[r²SCAN] NbPd2 [Immm], Nb and Pd on each other's sites, charge: 0: site-exchange energy for two neighboring atoms = 1.34 eV
[r²SCAN] LaPt2Au3 [P6/mmm]: EFG Vzz (Au) = 25.4 ×10²¹ V/m², asymmetry parameter of the electric field gradient at Au = 0.66, magnitude of CQ(Au) = 336 MHz, highest-frequency Au NQR line = 180 MHz
[r²SCAN] Sr2BN2Br [R-3m], at 300 K: κL,a = 7.7 W/mK, b-axis lattice thermal conductivity = 7.7 W/mK, κL along c = 3.6 W/mK
[r²SCAN] interface between a-TiO2 and WSe2 monolayer (remark: a learned potential made the glass; this method failed its lab check): density of the insulating layer = 3.211 g/cm³, insulator ε∞ = 4.547
[r2SCAN+rVV10] Pm-3m SrMnO3(110) on Pnma LaGaO3(001): work of separation per unit area = 3.19 J m-2
[r2SCAN+U] Mn3V(PO4)6 [R3]: asymmetry parameter of the electric field gradient at V = 0.00
[r2SCAN + spin-orbit coupling] BaCuP [P6_3/mmc, No. 194], electron carriers (remark: The undoped crystal's own electrons and holes change the coefficient by 10 μV/K or more up to 10²⁰ per cm³ at 300 K, up to 10²¹ at 600 K and up to 10²¹ at 900 K, and the second set's often at heavier doping and lower temperature too. Those values, of which some even have their sign reversed, hang on the overlap, and on giving electrons and holes the same relaxation time. r2SCAN can close a real gap. HSE06 gives these bands no gap): 900 K Seebeck coefficient when doped to 1e+18 carriers per cubic centimeter = 2 uV/K
[r²SCAN] Sr2Pd3AuAl4 [P-4m2, No. 115]: magnitude of CQ(Au) = 229 MHz, highest-frequency Au NQR line = 115 MHz
[r2SCAN+rVV10] Sr2Ni2Ge [R-3m, No. 166]: Sr-4d N(EF) per eV per Sr atom = 0.54, Ni-3d N(EF) per eV per Ni atom = 0.51, Ge-4s N(EF) per eV per Ge atom = 0.023, Ge-4p N(EF) per eV per Ge atom = 0.36
[r²SCAN] YB3O6 [Ibam, No. 72]: elastic anisotropy (universal index) = 1.8
[r2SCAN+rVV10] K2Li2USe4 [C2/m]: barycentre of the filled part of the K 3p band referenced to the valence band edge Ev = -14.19 eV, barycentre of the filled part of the U 5f band referenced to the valence band edge Ev = -0.77 eV
[HSE06] CaMnRuO6 [P312, No. 149]: calculated bandgap energy = 0.76 eV